First-principles data

At the rev-vdW-DF2 level, the reaction Al(N(CH3)2)2(EtCp)* → Al(N(CH3)2)(EtCp)* + N(CH3)2* on Al/Ni-terminated NiAl(110) shows an Al-N bond length in the transition state (breaking bond) of 3.23 angstrom, a magnitude of the imaginary frequency at the transition state in the rigid-slab approximation of 75 cm^-1, a net charge on the adsorbate at the saddle point (Bader partitioning) of -0.45 e and a change in forward activation energy on including zero-point energy of -0.05 eV.

At the rev-vdW-DF2 level, Al(N(CH3)3)* → Al* + N(CH3)3* on Al-terminated Al3Ta(110) shows an Al-N bond length in the transition state (breaking bond) of 3.11 angstrom, a magnitude of the imaginary frequency at the transition state in the rigid-slab approximation of 41 cm^-1, a net charge on the adsorbate at the saddle point (Bader partitioning) of 0.04 e and a change in forward activation energy on including zero-point energy of -0.04 eV.

According to rev-vdW-DF2, the reaction Al(N(CH3)2)3* → Al(N(CH3)2)2* + N(CH3)2* on Al/Sc-terminated Al3Sc(111) has an Al-N bond length in the transition state (breaking bond) of 2.68 angstrom, a magnitude of the imaginary frequency at the transition state in the rigid-slab approximation of 114 cm^-1, a net charge on the adsorbate at the saddle point (Bader partitioning) of -1.16 e and a change in forward activation energy on including zero-point energy of -0.04 eV.

At the rev-vdW-DF2 level, the reaction Al(N(CH3)3)* → Al* + N(CH3)3* on Al-terminated Al3Ti(110) shows an Al-N bond length in the transition state (breaking bond) of 3.14 angstrom, a magnitude of the imaginary frequency at the transition state in the rigid-slab approximation of 38 cm^-1, a net charge on the adsorbate at the saddle point (Bader partitioning) of 0.07 e and a change in forward activation energy on including zero-point energy of -0.06 eV.

According to rev-vdW-DF2, the reaction Al(N(CH3)2)2(iPr-amd)* → Al(N(CH3)2)(iPr-amd)* + N(CH3)2* on Al/Co-terminated CoAl(110) (iPr-amd: N,N'-diisopropylacetamidinate) has an Al-N bond length in the transition state (breaking bond) of 2.79 angstrom, a magnitude of the imaginary frequency at the transition state in the rigid-slab approximation of 179 cm^-1, a net charge on the adsorbate at the saddle point (Bader partitioning) of -0.39 e and a change in forward activation energy on including zero-point energy of -0.05 eV.

At the rev-vdW-DF2 level, the surface step Al(CH2CHCH2)(N(CH3)2)* → Al(CH2CHCH2)* + N(CH3)2* on the Al/Rh-terminated RhAl(110) surface shows an Al-N bond length in the transition state (breaking bond) of 2.69 angstrom, a magnitude of the imaginary frequency at the transition state in the rigid-slab approximation of 155 cm^-1, a net charge on the adsorbate at the saddle point (Bader partitioning) of 0.39 e and a change in forward activation energy on including zero-point energy of -0.03 eV.

According to rev-vdW-DF2, the reaction Al(N(CH3)2)2Cl* → Al(N(CH3)2)Cl* + N(CH3)2* on Al/Ir-terminated IrAl(110) has an Al-N bond length in the transition state (breaking bond) of 3.03 angstrom, a magnitude of the imaginary frequency at the transition state in the rigid-slab approximation of 143 cm^-1, a net charge on the adsorbate at the saddle point (Bader partitioning) of -0.19 e and a change in forward activation energy on including zero-point energy of -0.06 eV.

At the rev-vdW-DF2 level, the reaction Al(N(CH3)2)(Cp)* → Al(Cp)* + N(CH3)2* on Al-terminated γ-TiAl(110) shows an Al-N bond length in the transition state (breaking bond) of 3.33 angstrom, a magnitude of the imaginary frequency at the transition state in the rigid-slab approximation of 98 cm^-1, a net charge on the adsorbate at the saddle point (Bader partitioning) of -1.12 e and a change in forward activation energy on including zero-point energy of -0.04 eV.

According to rev-vdW-DF2, the dissociation of adsorbed AlH(N(CH3)2) into adsorbed AlH and adsorbed N(CH3)2 on Al-terminated RuAl(100) has an Al-N bond length in the transition state (breaking bond) of 3.72 angstrom, a magnitude of the imaginary frequency at the transition state in the rigid-slab approximation of 90 cm^-1, a net charge on the adsorbate at the saddle point (Bader partitioning) of -1.33 e and a change in forward activation energy on including zero-point energy of -0.08 eV.

According to rev-vdW-DF2, N(CH3)3 transfer from adsorbed AlH3(N(CH3)3) to the Rh(111) surface (leaving adsorbed AlH3) (remark: it probably has a faster way to split) has an Al-N bond length in the transition state (breaking bond) of 3.30 angstrom, a magnitude of the imaginary frequency at the transition state in the rigid-slab approximation of 60 cm^-1, a net charge on the adsorbate at the saddle point (Bader partitioning) of 0.81 e and a change in forward activation energy on including zero-point energy of -0.11 eV.

At the rev-vdW-DF2 level, the reaction Al(Me-amd)(C2H5)2* → Al(C2H5)2* + Me-amd* on Al-terminated θ-CuAl2(001) (Me-amd: N,N'-dimethylacetamidinate) (remark: a lower path, on which other bonds change too, may exist; DFT didn't follow the whole path) shows an Al-N bond length in the transition state (breaking bond) of 3.33 angstrom, a magnitude of the imaginary frequency at the transition state in the rigid-slab approximation of 25 cm^-1, a net charge on the adsorbate at the saddle point (Bader partitioning) of -2.10 e and a change in forward activation energy on including zero-point energy of -0.08 eV.

According to rev-vdW-DF2, the reaction Al(Me-amd)* → Al* + Me-amd* on Ru(10-15) (Me-amd: N,N'-dimethylacetamidinate) has an Al-N bond length in the transition state (breaking bond) of 2.48 angstrom, a magnitude of the imaginary frequency at the transition state in the rigid-slab approximation of 100 cm^-1, a net charge on the adsorbate at the saddle point (Bader partitioning) of 0.81 e and a change in forward activation energy on including zero-point energy of -0.01 eV.

At the rev-vdW-DF2 level, the reaction AlH2(N(CH3)3)* → AlH2* + N(CH3)3* on W(110) shows an Al-N bond length in the transition state (breaking bond) of 3.23 angstrom, a magnitude of the imaginary frequency at the transition state in the rigid-slab approximation of 49 cm^-1, a net charge on the adsorbate at the saddle point (Bader partitioning) of 0.25 e and a change in forward activation energy on including zero-point energy of -0.09 eV.

According to rev-vdW-DF2, N(CH3)3 transfer from adsorbed AlH(N(CH3)3) to the Pt(111) surface (leaving adsorbed AlH) has an Al-N bond length in the transition state (breaking bond) of 3.30 angstrom, a magnitude of the imaginary frequency at the transition state in the rigid-slab approximation of 70 cm^-1, a net charge on the adsorbate at the saddle point (Bader partitioning) of 1.47 e and a change in forward activation energy on including zero-point energy of -0.05 eV.